rhombohedral Ti₈C₅ (R3̄m) was studied in PBEsol, where its formation energy equals -0.80 eV/atom. monoclinic GeNbTe₆ (C2/m) was studied in r2SCAN+rVV10, where its formation energy equals -0.23 eV/atom. orthorhombic SrCa₂Ti₂O₇ (Cmc2₁) was studied in HSE06, where its formation energy equals -3.22 eV/atom. Within r2SCAN, tetragonal MgSb (P4/nmm) is found to have a formation energy of -0.23 eV/atom. monoclinic Ag₂CuGaO₄ (P2/m) was studied in r2SCAN+U, where its formation energy equals -1.00 eV/atom. Within r2SCAN, monoclinic BaW₂O₄(PO₄)₂ (P2₁/c) is found to have a formation energy of -2.55 eV/atom. RbBa4Sb3O (I4/mcm) was studied in r2SCAN, where its formation energy equals -1.55 eV/atom. Within r2SCAN, orthorhombic Ta₃GaSi (Pmc2₁) is found to have a formation energy of -0.52 eV/atom. Within r2SCAN+rVV10, ZrCo3Si2 (C2/m) is found to have a formation energy of -0.61 eV/atom. Within rev-vdW-DF2, orthorhombic HfSBr (Pmmn) is found to have a formation energy of -1.52 eV/atom. half-Heusler ZrIrSb was studied in r2SCAN, where its formation energy equals -1.11 eV/atom. orthorhombic Cu₂VO₅ (Pnnm) was studied in r2SCAN+U, where its formation energy equals -1.34 eV/atom. LaCo2B2 (I4/mmm) was studied in r2SCAN, where its formation energy equals -0.44 eV/atom. Within r2SCAN, monoclinic GePN₃ (Cc) is found to have a formation energy of -0.27 eV/atom. Within r2SCAN+rVV10, HgZnSe2 (I-42d) is found to have a formation energy of -0.52 eV/atom. cubic WPt₁₂ (Im3̄) was studied in r2SCAN, where its formation energy equals -0.07 eV/atom. Within r2SCAN, Pu2C3-type La₂C₃ is found to have a formation energy of -0.30 eV/atom. cubic Sr₂YSbO₆ (Fm3̄m) was studied in r2SCAN, where its formation energy equals -2.90 eV/atom. Within PBE0, tetragonal AgAuF₄ (I4/mcm) is found to have a formation energy of -1.19 eV/atom. Within r2SCAN, Pd9ZnSb2 (P4/mmm) is found to have a formation energy of -0.39 eV/atom. Within HSE06, monoclinic ZnBe₂Te₃ (Cc) is found to have a formation energy of -0.53 eV/atom. cubic Mg₃CdS₄ (P4̄3m) was studied in HSEsol, where its formation energy equals -1.37 eV/atom. Experiment gives MgSO3 (phase not stated) a formation enthalpy of -1007.8 kJ/mol (298 K). Within r2SCAN, orthorhombic MgSO₃ (Pnma) is found to have a formation energy of -1.98 eV/atom. Within r2SCAN, monoclinic Sr₃Nd₂Sn₄ (P2₁/c) is found to have a formation energy of -0.77 eV/atom. Zr8Sn (I4/mmm) was studied in r2SCAN, where its formation energy equals -0.15 eV/atom. Within r2SCAN+rVV10, orthorhombic Mg₂CdSeS₂ (Cmc2₁) is found to have a formation energy of -1.32 eV/atom. orthorhombic Sr₃PdP₄ (Immm) was studied in r2SCAN, where its formation energy equals -1.08 eV/atom. HfSi2O6 (C2/c) was studied in HSE06, where its formation energy equals -3.14 eV/atom. Within r2SCAN, monoclinic GaAl₂P₃ (Cc) is found to have a formation energy of -0.67 eV/atom. Within r2SCAN+rVV10, orthorhombic CsErCdTe₃ (Cmcm) is found to have a formation energy of -1.28 eV/atom. orthorhombic BeHCl (Cmc2₁) was studied in HSE06+D3, where its formation energy equals -0.82 eV/atom. Experiment gives BN (phase not stated) a formation enthalpy of -60.7 kcal/mol (powder, 298 K, combustion calorimetry). orthorhombic BN (Fmm2) was studied in r2SCAN+rVV10, where its formation energy equals -1.41 eV/atom.